Relaxed structures from a DFT study of these cases:
- (ethylcyclopentadienyl)(pyrrolyl)ruthenium adsorbed on a full inhibitor layer of butanethiol (bound by BuSH → C4H9S* + ½ H2; 6.1 per nm²) on bare Cu(111)
- the reaction Ru(EtCp)(NC4H4) → C11H12NRu* + H* (by C-H scission; Ru(EtCp)(NC4H4) = (ethylcyclopentadienyl)(pyrrolyl)ruthenium) at a full inhibitor layer of butanethiol (bound by BuSH → C4H9S* + ½ H2; 6.1 per nm²) on bare Cu(111)
- the reaction [C4H9S]* + Ru(EtCp)(NC4H4) → EtCp* + [C4H9S]Ru(NC4H4) (Ru(EtCp)(NC4H4) = (ethylcyclopentadienyl)(pyrrolyl)ruthenium) at a full inhibitor layer of butanethiol (bound by BuSH → C4H9S* + ½ H2; 6.1 per nm²) on bare Cu(111)
- (ethylcyclopentadienyl)(pyrrolyl)ruthenium adsorbed on a full inhibitor layer of butanethiol (bound by BuSH → C4H9S* + ½ H2; 6.1 per nm²), less one molecule per cell, on bare Cu(111)
- the reaction [C4H9S]* + Ru(EtCp)(NC4H4) → EtCp* + [C4H9S]Ru(NC4H4) (Ru(EtCp)(NC4H4) = (ethylcyclopentadienyl)(pyrrolyl)ruthenium) at a full inhibitor layer of butanethiol (bound by BuSH → C4H9S* + ½ H2; 6.1 per nm²), less one molecule per cell, on bare Cu(111)
- the reaction Ru(EtCp)(NC4H4) → C11H12NRu* + H* (by C-H scission; Ru(EtCp)(NC4H4) = (ethylcyclopentadienyl)(pyrrolyl)ruthenium) at a full inhibitor layer of butanethiol (bound by BuSH → C4H9S* + ½ H2; 6.1 per nm²), less one molecule per cell, on bare Cu(111)

They can include metastable forms and reference structures, such as a clean host or a free molecule. Learned potentials proposed many of the starting structures, and made any amorphous part.

A slab (C47Cu108H94NRuS9), relaxed in r2SCAN+rVV10 with the first 54 atoms held:
260
Lattice="13.0813 0 0 -6.5407 11.3288 0 0 0 32.5" pbc="T T F"
Cu 2.907 0 6
Cu 7.267 0 6
Cu 11.628 0 6
Cu 0.727 1.259 6
Cu 5.087 1.259 6
Cu 9.448 1.259 6
Cu -1.454 2.518 6
Cu 2.907 2.518 6
Cu 7.267 2.518 6
Cu 0.727 3.776 6
Cu 5.087 3.776 6
Cu 9.448 3.776 6
Cu -1.454 5.035 6
Cu 2.907 5.035 6
Cu 7.267 5.035 6
Cu -3.634 6.294 6
Cu 0.727 6.294 6
Cu 5.087 6.294 6
Cu -1.454 7.553 6
Cu 2.907 7.553 6
Cu 7.267 7.553 6
Cu -3.634 8.811 6
Cu 0.727 8.811 6
Cu 5.087 8.811 6
Cu -5.814 10.07 6
Cu -1.453 10.07 6
Cu 2.907 10.07 6
Cu 1.454 0 8.056
Cu 5.814 0 8.056
Cu 10.174 0 8.056
Cu -0.727 1.259 8.056
Cu 3.634 1.259 8.056
Cu 7.994 1.259 8.056
Cu 1.454 2.518 8.056
Cu 5.814 2.518 8.056
Cu 10.174 2.518 8.056
Cu -0.727 3.776 8.056
Cu 3.634 3.776 8.056
Cu 7.994 3.776 8.056
Cu -2.907 5.035 8.056
Cu 1.454 5.035 8.056
Cu 5.814 5.035 8.056
Cu -0.727 6.294 8.056
Cu 3.634 6.294 8.056
Cu 7.994 6.294 8.056
Cu -2.907 7.553 8.056
Cu 1.454 7.553 8.056
Cu 5.814 7.553 8.056
Cu -5.087 8.811 8.056
Cu -0.727 8.811 8.056
Cu 3.634 8.811 8.056
Cu -2.907 10.07 8.056
Cu 1.454 10.07 8.056
Cu 5.814 10.07 8.056
Cu 2.166 1.249 10.134
Cu 6.526 1.251 10.134
Cu 10.887 1.25 10.134
Cu -0.004 2.517 10.095
Cu 4.356 2.517 10.093
Cu 8.717 2.517 10.094
Cu 2.178 3.758 10.095
Cu 6.539 3.758 10.095
Cu 10.899 3.758 10.096
Cu -0.015 5.025 10.134
Cu 4.346 5.026 10.132
Cu 8.706 5.026 10.136
Cu -2.185 6.292 10.094
Cu 2.177 6.292 10.093
Cu 6.537 6.293 10.094
Cu -0.001 7.533 10.092
Cu 4.359 7.534 10.094
Cu 8.72 7.534 10.095
Cu -2.192 8.802 10.131
Cu 2.167 8.802 10.131
Cu 6.527 8.802 10.134
Cu -4.364 10.069 10.093
Cu -0.003 10.07 10.091
Cu 4.357 10.069 10.092
Cu -2.182 11.31 10.095
Cu 2.179 11.311 10.094
Cu 6.539 11.31 10.095
Cu 0.732 1.252 12.148
Cu 5.093 1.252 12.148
Cu 9.454 1.253 12.147
Cu -1.446 2.558 12.148
Cu 2.914 2.556 12.146
Cu 7.276 2.557 12.148
Cu 0.735 3.721 12.149
Cu 5.095 3.72 12.144
Cu 9.454 3.722 12.147
Cu -1.447 5.028 12.149
Cu 2.914 5.028 12.146
Cu -3.626 6.333 12.149
Cu 0.736 6.333 12.146
Cu 5.095 6.335 12.144
Cu -1.443 7.495 12.144
Cu 2.913 7.498 12.144
Cu 7.275 7.499 12.146
Cu -3.62 8.805 12.142
Cu 0.732 8.805 12.14
Cu 5.093 8.806 12.146
Cu -5.806 10.109 12.147
Cu -1.441 10.11 12.146
Cu 2.914 10.11 12.144
Cu -3.626 11.274 12.148
Cu 0.736 11.274 12.143
Cu 5.095 11.273 12.144
Cu 7.27 5.029 12.15
S 3.573 1.245 13.918
S 7.933 1.241 13.917
S 12.289 1.245 13.918
S 1.397 5.024 13.918
S 5.736 5.022 13.918
S 10.118 5.022 13.918
S -0.795 8.795 13.912
S 3.573 8.795 13.915
S 7.962 8.798 13.909
H 1.009 0.349 15.243
H 5.355 0.318 15.246
H 9.723 0.335 15.249
H 7.537 4.107 15.231
H 1.01 7.876 15.212
H 5.36 7.86 15.232
H 1.028 9.646 15.231
H 0.998 2.119 15.267
H 5.375 2.088 15.273
H 9.726 2.106 15.27
H -1.183 4.119 15.263
H 3.17 4.103 15.261
H -1.173 5.889 15.272
H 3.193 5.873 15.275
H 7.539 5.878 15.266
H -3.357 7.886 15.273
C 0.387 8.766 15.334
C 4.744 8.756 15.349
H 5.392 9.63 15.253
H -3.333 9.657 15.275
C 0.37 1.229 15.358
C 4.731 1.209 15.361
C 9.091 1.221 15.361
C -1.812 5.007 15.368
C 2.548 4.996 15.367
C 6.905 4.991 15.353
C -3.979 8.78 15.369
C -4.79 8.79 16.649
C -0.376 8.762 16.644
C 3.961 8.756 16.648
H 3.28 0.325 16.673
H 7.644 0.329 16.672
H 12.02 0.321 16.675
C -0.416 1.207 16.656
C 3.944 1.198 16.658
C 8.301 1.207 16.656
H -1.091 2.071 16.687
H 3.287 2.076 16.692
H 7.637 2.08 16.685
H 1.091 4.126 16.682
H 5.464 4.086 16.66
H 9.811 4.135 16.678
C -2.602 5.004 16.663
C 1.755 4.998 16.661
C 6.12 4.965 16.651
H 5.455 5.836 16.691
H -3.254 5.886 16.695
H 1.098 5.875 16.684
H -1.038 7.888 16.682
H 3.288 7.891 16.667
H 7.621 7.922 16.661
H -1.035 9.638 16.687
H 3.313 9.64 16.681
H -5.444 9.671 16.655
H 7.691 4.086 17.831
H 5.506 7.849 17.843
H 1.202 7.878 17.811
H 1.218 9.624 17.805
H 5.539 9.594 17.848
H 5.498 0.306 17.851
H 9.863 0.335 17.853
H 1.157 0.352 17.851
C 0.482 1.214 17.889
C 4.842 1.182 17.891
C 9.195 1.203 17.892
H 1.128 2.099 17.861
H 5.508 2.052 17.864
H 9.848 2.082 17.87
H -1.056 4.1 17.853
H 3.304 4.115 17.868
C 7.016 4.948 17.885
C -1.705 4.983 17.896
C 2.649 4.993 17.897
H -1.031 5.847 17.871
H 7.663 5.833 17.881
H 3.317 5.862 17.864
H -3.29 7.895 17.914
C 4.861 8.734 17.88
C -3.932 8.784 17.911
C 0.549 8.757 17.856
H -3.248 9.641 17.893
C -0.307 1.192 19.192
C 4.056 1.176 19.195
C 8.401 1.183 19.193
H 5.582 4.011 19.22
C 6.222 4.897 19.184
C -2.487 4.983 19.204
C 1.857 5.003 19.199
H 7.613 7.97 19.205
C 4.079 8.745 19.188
C -4.772 8.814 19.182
C -0.216 8.768 19.169
H -5.37 9.729 19.238
H -0.845 9.659 19.248
H 3.409 0.296 19.26
H 7.764 0.296 19.253
H 12.142 0.301 19.255
H -0.963 2.064 19.269
H 3.414 2.059 19.274
H 7.75 2.059 19.269
H 1.202 4.129 19.268
H 9.914 4.128 19.257
H 5.572 5.772 19.281
H -3.084 5.892 19.314
H 1.224 5.892 19.27
H -0.881 7.904 19.254
H 3.423 7.872 19.264
H 3.446 9.634 19.263
H 0.454 8.758 20.033
H 0.356 1.193 20.06
H 4.723 1.17 20.061
H 9.062 1.181 20.063
H -1.813 4.928 20.063
H 6.882 4.872 20.054
H 2.52 4.994 20.068
H -4.146 8.744 20.073
H 4.75 8.737 20.051
H 6.433 6.969 21.41
H -2.412 10.19 21.4
N -2.324 8.056 21.586
H 8.178 6.892 21.694
C -1.959 9.351 21.907
C 7.203 6.97 22.181
H -1.608 6.165 22.295
C -1.535 7.239 22.376
H 7.193 9.117 22.354
H 7.053 6.081 22.797
C -0.93 9.369 22.891
C 7.124 8.245 23.01
C -0.656 8.004 23.193
H -0.449 10.239 23.308
H 6.142 8.306 23.497
Ru -2.757 8.44 23.69
H 0.075 7.625 23.889
C 8.182 8.361 24.062
H -4.656 10.575 24.25
H 8.659 6.238 24.608
C -4.37 9.587 24.578
C 8.829 7.292 24.766
C -3.399 9.28 25.579
C -3.329 7.857 25.698
H -2.825 9.993 26.15
H -2.689 7.308 26.37

A slab (C47Cu108H94NRuS9), relaxed in r2SCAN+rVV10 with the first 54 atoms held:
260
Lattice="13.0813 0 0 -6.5407 11.3288 0 0 0 32.5" pbc="T T F"
Cu 2.907 0 6
Cu 7.267 0 6
Cu 11.628 0 6
Cu 0.727 1.259 6
Cu 5.087 1.259 6
Cu 9.448 1.259 6
Cu -1.454 2.518 6
Cu 2.907 2.518 6
Cu 7.267 2.518 6
Cu 0.727 3.776 6
Cu 5.087 3.776 6
Cu 9.448 3.776 6
Cu -1.454 5.035 6
Cu 2.907 5.035 6
Cu 7.267 5.035 6
Cu -3.634 6.294 6
Cu 0.727 6.294 6
Cu 5.087 6.294 6
Cu -1.454 7.553 6
Cu 2.907 7.553 6
Cu 7.267 7.553 6
Cu -3.634 8.811 6
Cu 0.727 8.811 6
Cu 5.087 8.811 6
Cu -5.814 10.07 6
Cu -1.453 10.07 6
Cu 2.907 10.07 6
Cu 1.454 0 8.056
Cu 5.814 0 8.056
Cu 10.174 0 8.056
Cu -0.727 1.259 8.056
Cu 3.634 1.259 8.056
Cu 7.994 1.259 8.056
Cu 1.454 2.518 8.056
Cu 5.814 2.518 8.056
Cu 10.174 2.518 8.056
Cu -0.727 3.776 8.056
Cu 3.634 3.776 8.056
Cu 7.994 3.776 8.056
Cu -2.907 5.035 8.056
Cu 1.454 5.035 8.056
Cu 5.814 5.035 8.056
Cu -0.727 6.294 8.056
Cu 3.634 6.294 8.056
Cu 7.994 6.294 8.056
Cu -2.907 7.553 8.056
Cu 1.454 7.553 8.056
Cu 5.814 7.553 8.056
Cu -5.087 8.811 8.056
Cu -0.727 8.811 8.056
Cu 3.634 8.811 8.056
Cu -2.907 10.07 8.056
Cu 1.454 10.07 8.056
Cu 5.814 10.07 8.056
Cu 2.166 1.249 10.133
Cu 6.527 1.249 10.133
Cu 10.887 1.249 10.133
Cu -0.004 2.517 10.093
Cu 4.356 2.516 10.093
Cu 8.717 2.516 10.093
Cu 2.179 3.757 10.096
Cu 6.539 3.757 10.095
Cu 10.899 3.757 10.094
Cu -0.014 5.026 10.133
Cu 4.345 5.026 10.134
Cu 8.706 5.026 10.133
Cu -2.185 6.293 10.093
Cu 2.176 6.292 10.094
Cu 6.536 6.293 10.094
Cu -0.002 7.533 10.095
Cu 4.358 7.534 10.096
Cu 8.718 7.534 10.095
Cu -2.195 8.802 10.135
Cu 2.166 8.802 10.134
Cu 6.525 8.802 10.134
Cu -4.365 10.068 10.093
Cu -0.004 10.068 10.094
Cu 4.356 10.069 10.094
Cu -2.182 11.309 10.094
Cu 2.178 11.309 10.095
Cu 6.539 11.31 10.094
Cu 0.733 1.253 12.144
Cu 5.094 1.252 12.145
Cu 9.453 1.252 12.147
Cu -1.445 2.559 12.145
Cu 2.915 2.557 12.149
Cu 7.276 2.557 12.147
Cu 0.735 3.722 12.147
Cu 5.095 3.722 12.145
Cu 9.455 3.721 12.143
Cu -1.446 5.029 12.144
Cu 2.911 5.029 12.15
Cu 7.272 5.028 12.147
Cu -3.627 6.335 12.146
Cu 0.735 6.335 12.147
Cu 5.095 6.335 12.148
Cu -1.447 7.498 12.145
Cu 2.915 7.498 12.146
Cu 7.274 7.499 12.147
Cu -3.63 8.806 12.149
Cu 0.733 8.805 12.148
Cu 5.092 8.806 12.149
Cu -5.806 10.11 12.147
Cu -1.446 10.11 12.149
Cu 2.915 10.11 12.148
Cu -3.626 11.274 12.143
Cu 0.735 11.275 12.147
Cu 5.095 11.274 12.146
S 7.935 1.249 13.92
S 12.293 1.248 13.914
S 3.575 1.251 13.916
S 1.385 5.025 13.92
S 5.746 5.027 13.917
S 10.12 5.03 13.909
S -0.785 8.801 13.916
S 3.57 8.8 13.92
S 7.927 8.798 13.921
H 0.989 0.315 15.243
H 9.725 0.34 15.247
H 5.4 0.416 15.247
H 1.038 2.085 15.24
H 5.347 2.185 15.248
H 3.19 4.126 15.235
H 7.552 5.908 15.242
H -3.359 7.888 15.243
H 1.032 9.662 15.239
C 0.381 1.218 15.347
H 9.746 2.111 15.251
H 7.538 4.138 15.257
H -1.151 4.188 15.255
H 3.17 5.895 15.278
H -1.201 5.958 15.261
H 0.97 7.892 15.291
H 5.367 7.916 15.257
H -3.356 9.657 15.27
H 5.353 9.686 15.27
C 9.103 1.233 15.355
C 4.741 1.281 15.353
C 2.546 5.001 15.361
C 6.912 5.029 15.354
C -1.809 5.054 15.357
C -3.991 8.772 15.36
C 0.368 8.802 15.364
C 4.726 8.795 15.365
C -0.399 1.243 16.647
C -2.61 5.026 16.643
H -1.053 9.772 16.643
H 3.338 0.353 16.686
H 7.653 0.373 16.683
H 11.981 0.4 16.667
C 8.325 1.239 16.657
C 3.958 1.258 16.651
H -1.017 2.149 16.683
H 3.259 2.102 16.669
H 7.677 2.124 16.69
H 1.116 4.074 16.666
H 9.841 4.128 16.656
H 5.453 4.182 16.679
C 1.767 4.957 16.662
C 6.128 5.045 16.653
H 1.098 5.824 16.72
H -3.303 5.876 16.657
H 5.483 5.931 16.678
H 3.291 7.895 16.686
H 7.649 7.876 16.676
H -1.121 8.024 16.7
C -4.776 8.754 16.659
C 3.937 8.781 16.66
C -0.427 8.871 16.654
H -5.441 9.626 16.692
H 3.26 9.644 16.682
H 1.111 0.279 17.842
H 9.871 0.331 17.847
H 5.565 0.475 17.849
H 1.211 2.022 17.843
H 9.915 2.077 17.842
H 5.471 2.218 17.846
H 3.364 4.077 17.803
H 7.676 4.145 17.849
H 7.707 5.889 17.847
H 1.18 9.697 17.823
C 0.501 1.189 17.877
C 9.232 1.221 17.883
C 4.858 1.31 17.882
H -1.029 4.221 17.863
C 2.678 4.927 17.886
C 7.029 5.029 17.883
C -1.739 5.056 17.894
H 3.313 5.82 17.887
H -1.126 5.965 17.899
H -3.215 7.875 17.853
H 5.515 7.946 17.864
H 1.047 7.956 17.933
C -3.875 8.748 17.89
C 4.83 8.801 17.897
C 0.455 8.879 17.899
H -3.212 9.62 17.859
H 5.469 9.692 17.868
H 12.083 0.411 19.244
C -0.284 1.238 19.18
C 8.457 1.242 19.194
C 4.073 1.269 19.187
H 1.28 3.944 19.23
H 9.922 4.071 19.208
C 1.905 4.842 19.196
C -2.557 4.985 19.175
C 6.25 5.045 19.192
H -3.252 5.829 19.243
C -4.658 8.745 19.197
C 4.037 8.777 19.197
C -0.353 9.02 19.182
H -0.934 9.946 19.18
H 3.472 0.357 19.256
H 7.788 0.38 19.271
H 3.388 2.119 19.263
H 7.84 2.142 19.273
H -0.853 2.17 19.256
H 5.591 4.175 19.271
H 1.237 5.696 19.333
H 5.62 5.937 19.265
H 3.412 7.881 19.26
H 7.786 7.859 19.275
H -1.048 8.186 19.3
H -5.308 9.621 19.27
H 3.371 9.642 19.269
H 0.375 1.175 20.048
H 9.13 1.218 20.055
H 4.738 1.296 20.054
H 2.584 4.803 20.052
H -1.91 5.009 20.052
H 6.921 5.036 20.053
H -3.988 8.754 20.06
H 4.697 8.789 20.068
H 0.293 9.026 20.063
H 11.255 2.972 21.327
N -0.294 6.495 21.369
H 8.863 3.327 21.579
H -2.367 6.964 21.64
H 9.202 5.023 21.913
H 1.771 6.295 21.9
H 0.78 2.718 21.951
C -1.399 6.873 22.11
C 0.775 6.527 22.244
C -1.395 3.132 22.303
C 8.778 4.109 22.335
H 7.716 4.274 22.52
C -0.009 2.996 22.632
Ru -0.619 5.05 22.974
C 10.973 3.533 23.476
C 0.361 6.928 23.547
C -1.043 7.152 23.459
C 9.496 3.724 23.622
H 9.066 2.792 24.01
C 0.145 3.312 24.015
H -1.702 7.479 24.248
H 9.318 4.481 24.391
H 0.988 7.048 24.416
C -1.144 3.652 24.531
H 1.071 3.309 24.568
H -1.365 3.94 25.548

A slab (C47Cu108H94NRuS9), relaxed in r2SCAN+rVV10 with the first 54 atoms held:
260
Lattice="13.0813 0 0 -6.5407 11.3288 0 0 0 32.5" pbc="T T F"
Cu 2.907 0 6
Cu 7.267 0 6
Cu 11.628 0 6
Cu 0.727 1.259 6
Cu 5.087 1.259 6
Cu 9.448 1.259 6
Cu -1.454 2.518 6
Cu 2.907 2.518 6
Cu 7.267 2.518 6
Cu 0.727 3.776 6
Cu 5.087 3.776 6
Cu 9.448 3.776 6
Cu -1.454 5.035 6
Cu 2.907 5.035 6
Cu 7.267 5.035 6
Cu -3.634 6.294 6
Cu 0.727 6.294 6
Cu 5.087 6.294 6
Cu -1.454 7.553 6
Cu 2.907 7.553 6
Cu 7.267 7.553 6
Cu -3.634 8.811 6
Cu 0.727 8.811 6
Cu 5.087 8.811 6
Cu -5.814 10.07 6
Cu -1.453 10.07 6
Cu 2.907 10.07 6
Cu 1.454 0 8.056
Cu 5.814 0 8.056
Cu 10.174 0 8.056
Cu -0.727 1.259 8.056
Cu 3.634 1.259 8.056
Cu 7.994 1.259 8.056
Cu 1.454 2.518 8.056
Cu 5.814 2.518 8.056
Cu 10.174 2.518 8.056
Cu -0.727 3.776 8.056
Cu 3.634 3.776 8.056
Cu 7.994 3.776 8.056
Cu -2.907 5.035 8.056
Cu 1.454 5.035 8.056
Cu 5.814 5.035 8.056
Cu -0.727 6.294 8.056
Cu 3.634 6.294 8.056
Cu 7.994 6.294 8.056
Cu -2.907 7.553 8.056
Cu 1.454 7.553 8.056
Cu 5.814 7.553 8.056
Cu -5.087 8.811 8.056
Cu -0.727 8.811 8.056
Cu 3.634 8.811 8.056
Cu -2.907 10.07 8.056
Cu 1.454 10.07 8.056
Cu 5.814 10.07 8.056
Cu 2.167 1.25 10.129
Cu 10.898 1.241 10.136
Cu 6.531 1.254 10.136
Cu 0 2.505 10.099
Cu 4.361 2.522 10.095
Cu 8.723 2.519 10.089
Cu 2.178 3.758 10.095
Cu 6.543 3.767 10.092
Cu 10.9 3.752 10.092
Cu -0.025 5.021 10.136
Cu 4.35 5.03 10.13
Cu 8.71 5.042 10.149
Cu -2.213 6.298 10.12
Cu 2.172 6.29 10.088
Cu 6.546 6.304 10.087
Cu -0.004 7.528 10.094
Cu 4.364 7.537 10.085
Cu 8.693 7.535 10.096
Cu -2.176 8.804 10.103
Cu 2.165 8.802 10.128
Cu 6.525 8.777 10.139
Cu -4.372 10.066 10.088
Cu 0.006 10.076 10.09
Cu 4.367 10.063 10.097
Cu -2.182 11.312 10.09
Cu 2.187 11.309 10.096
Cu 6.552 11.278 10.116
Cu 0.734 1.207 12.15
Cu 5.092 1.258 12.143
Cu 9.462 1.263 12.142
Cu 2.912 2.548 12.143
Cu -1.45 2.554 12.148
Cu 7.277 2.564 12.14
Cu 0.73 3.705 12.148
Cu 5.092 3.729 12.148
Cu 9.443 3.752 12.14
Cu -1.462 5.036 12.141
Cu 2.908 5.023 12.141
Cu 7.254 5.061 12.117
Cu 0.739 6.323 12.145
Cu 5.117 6.363 12.096
Cu -1.44 7.491 12.14
Cu 2.917 7.495 12.127
Cu -3.574 8.823 12.064
Cu 0.737 8.803 12.144
Cu 5.079 8.807 12.138
Cu -1.427 10.12 12.13
Cu 2.916 10.119 12.147
Cu -3.636 11.267 12.135
Cu 0.741 11.286 12.15
Cu 9.351 6.421 12.221
Cu 7.289 9.972 12.197
Cu 5.121 11.257 12.154
S 7.996 8.273 13.633
S 3.563 1.233 13.919
S 12.307 1.235 13.931
S 7.957 1.259 13.926
S 1.396 5.011 13.927
S 10.162 5.022 13.911
S 5.756 5.076 13.87
S -0.805 8.802 13.91
S 3.561 8.792 13.912
H -3.709 9.739 14.99
C -4.128 8.739 15.139
H 5.375 0.335 15.231
H 9.756 0.337 15.24
H 5.4 2.104 15.214
H 7.476 4.004 15.171
H 3.201 4.105 15.239
H 7.636 5.768 15.197
H 0.988 7.906 15.249
H -3.289 8.038 15.168
H 5.391 7.958 15.24
H 5.326 9.731 15.249
H 1.017 0.31 15.261
C 4.755 1.229 15.335
H 1.05 2.076 15.262
H 9.771 2.106 15.265
H -1.172 4.101 15.283
C 6.926 4.943 15.288
H -1.131 5.87 15.277
H 3.207 5.875 15.257
C 4.727 8.82 15.347
H 0.976 9.676 15.272
C 0.398 1.205 15.365
C 9.13 1.225 15.358
C -1.787 5 15.372
C 2.571 4.991 15.355
C 0.347 8.785 15.356
C -4.929 8.662 16.43
H 7.39 9.448 16.449
H 7.608 7.71 16.472
C 3.992 1.25 16.646
H 5.427 4.165 16.61
C 6.144 4.994 16.584
H 5.545 5.913 16.613
H 3.296 7.892 16.647
C -0.455 8.764 16.643
C 3.931 8.786 16.64
H 7.701 0.333 16.688
H 3.312 0.391 16.679
H 12.006 0.372 16.685
C -0.378 1.217 16.668
C 8.351 1.216 16.659
H -1 2.119 16.71
H 3.349 2.138 16.678
H 7.677 2.08 16.679
H 1.144 4.105 16.695
H 9.811 4.163 16.673
C -2.59 5.024 16.658
C 1.8 4.983 16.663
H -3.231 5.915 16.666
H 1.137 5.856 16.7
H -1.094 7.872 16.654
H -1.14 9.621 16.657
H 3.242 9.639 16.66
H -3.255 7.998 17.602
C -4.017 8.784 17.649
H -3.464 9.729 17.592
H 1.144 0.254 17.844
H 5.554 0.347 17.818
H 5.579 2.092 17.833
H 9.917 2.102 17.842
H 7.655 4.025 17.778
H 3.373 4.11 17.842
C 7.045 4.933 17.809
H 7.749 5.77 17.797
H 3.37 5.861 17.844
H 9.901 0.357 17.885
C 0.527 1.159 17.895
C 4.904 1.228 17.868
C 9.247 1.236 17.894
H 1.231 1.999 17.867
H -1.063 4.13 17.884
C -1.718 5.008 17.909
C 2.713 4.984 17.887
H -1.05 5.877 17.9
H 1.092 7.92 17.882
H 5.492 7.957 17.872
C 0.416 8.783 17.895
C 4.8 8.808 17.893
H 1.064 9.666 17.873
H 5.435 9.701 17.878
C -4.74 8.705 18.986
C 6.245 4.952 19.103
H 7.806 7.752 19.095
H -5.481 9.501 19.103
H 3.46 0.361 19.238
C -0.25 1.182 19.205
C 4.133 1.223 19.182
C 8.456 1.274 19.196
H 7.812 2.159 19.235
H 5.526 4.133 19.18
H 9.889 4.118 19.22
C -2.539 4.997 19.192
C 1.943 4.979 19.201
H 5.631 5.886 19.153
H -1.037 7.886 19.238
H 3.361 7.882 19.23
C -0.406 8.778 19.178
C 3.98 8.783 19.178
H -1.067 9.648 19.222
H 3.302 9.641 19.224
H 12.149 0.33 19.275
H 7.805 0.4 19.29
H -0.855 2.09 19.287
H 3.515 2.121 19.284
H 1.304 4.094 19.278
H -3.177 5.885 19.264
H 1.296 5.857 19.281
H -4.029 8.778 19.813
H 4.806 1.177 20.042
H 6.942 4.799 19.974
H 0.418 1.145 20.07
H 9.114 1.299 20.069
H -1.905 4.969 20.082
H 2.615 4.98 20.064
H 0.233 8.796 20.065
H 4.619 8.807 20.063
Cu 6.503 6.306 20.766
H 6.423 2.836 21.179
H 8.725 4.091 21.226
N 6.244 7.767 21.938
H -4.806 8.498 21.923
H 4.07 2.695 22.041
H 4.66 4.369 22.045
C 6.221 2.89 22.252
C 8.468 4.218 22.268
C 4.796 3.378 22.486
C 7.495 8.058 22.522
H 6.318 1.862 22.623
C 7.285 3.722 22.901
H 4.512 6.851 22.852
C 5.525 7.19 23.008
H -2.84 5.316 23.082
Ru 7.382 5.935 23.189
C 9.282 4.853 23.253
H 4.575 3.463 23.551
C 7.439 7.98 23.937
C 6.17 7.413 24.25
C 7.395 4.024 24.297
C 8.626 4.708 24.516
H 8.195 8.316 24.629
H 6.671 3.765 25.055
H 5.758 7.227 25.229
H 8.992 5.07 25.464
